## InGaZnO4 in a low-density amorphous state at 5.53 g/cm³, O atom (bonded to 1 In and 3 Zn; 3.92 Å from the defect) at an O vacancy (charge +2; the missing O was bonded to 1 Ga and 2 Zn; nearest metals Zn at 2.2 Å, Ga at 2.3 Å, Zn at 2.5 Å, Zn at 3.1 Å and Ga at 3.7 Å)
r2SCAN results
remark: such values missed their lab check; a learned potential made the glass
C_Q(¹⁷O): 1.74 MHz
η (EFG): 0.56

## model ruthenium native oxide, disordered RuO2 on Ru(0001), OH density 3.8 per nm², reaction [C4H12NSi]* + Ru(tmm)(CO)3 → [C4H12NSi]Ru(tmm)(CO)2* + CO (Ru(tmm)(CO)3 = tricarbonyl(trimethylenemethane)ruthenium) at a full inhibitor layer of bis(dimethylamino)dimethylsilane (bound by SiMe2(NMe2)2 + H* → SiC4H12N* + C2H7N; 1.9 per nm²), supercell area of 1.57 nm²
r2SCAN+rVV10 results
remark: an unconfirmed saddle; one patch of a glass that a learned potential made
transition-state Bader charge of the reacting N atom: -1.46 e
transition-state Bader charge of the reacting Ru atom: 0.86 e
transition-state Bader charge of the reacting C atom: 1.15 e

## scission of CH2OH* into HCHO* and H* on γ-TiAl(110) terminated by Al
RPBE//rev-vdW-DF2 results
barrier height from the adsorbed reactant to the transition state: 0.71 eV

## anatase TiO2 [I41/amd], Cu on Ti's site, charge +1, spin 2, about Cs symmetry, nucleus: Ti with 6 O at 1.84 to 2.28 Å, 3.32 Å from the atom with the most spin
r2SCAN on HSE06 geometries results
remark: not checked against measurements; a lower, rearranged state exists
⁴⁷Ti quadrupolar coupling constant: 38.5 MHz

## (3-aminopropyl)triethoxysilane adsorbed on β-Si3N4(0001) with 6.0 NH2 and 6.0 NH per nm², coverage 0.67 × 10¹⁴ cm⁻², molecular state
r2SCAN+rVV10 results
surface distortion energy: 0.21 eV
deformation energy of the adsorbate: 0.06 eV
interaction energy between the deformed adsorbate and the deformed surface: -1.26 eV
nonlocal dispersion contribution to the adsorption energy: -0.59 eV

## HfN [Fm-3m], O trapped at a vacancy of Hf, O next to 3 Hf and 4 N
r2SCAN results
remark: not checked against measurements; a site further from the vacancy may bind it more
ZPE-uncorrected E_bind(O_i–vacancy) with attraction taken as positive: 0.06 eV
vacancy trapping energy of interstitial oxygen with zero-point correction (positive when trapping is favorable): 0.08 eV

## gas-phase dissociation tBuNH2⁺ → (CH3)2CNH2 + CH3⁺, parent molecule: tert-butylamine
ωB97M-V//ωB97X-D3(BJ) results
remark: not checked against measurements
ΔE_diss(0 K): 4.65 eV

## hydroxylated (-111) face of monoclinic-phase HfO2 bearing 2.3 terminal and 2.3 bridging OH groups per square nanometer, C atom (bonded to 3 H and N; one of 2 alike) of intact adsorbed 1,3-dimethylimidazol-2-ylidene, coverage 0.76 × 10¹⁴ cm⁻²
r2SCAN ΔSCF on r2SCAN+rVV10 geometries results
remark: its lab check passed, but had no case like this
C 1s core-electron binding energy (CEBE) from the adsorbate-free substrate's vacuum level on a scale anchored to one measured line: 291.47 eV